[WC] rhombohedral Sb (space group R-3m), at 0.5 GPa (remark: doubtful): average DOS within approximately ±0.2 eV of the Fermi level = 0.092 states/eV per atom
[LDA] rock-salt LaTe, -4.5% biaxial strain in the (111) plane: average DOS within approximately ±0.2 eV of the Fermi level = 0.584 states/eV per atom, average electron speed at the Fermi level = 6.996 10⁵ m/s, strain energy per atom = 16.50 meV atom⁻¹, average in-plane stress (σxx + σyy)/2 (tensile > 0) = -1.923 GPa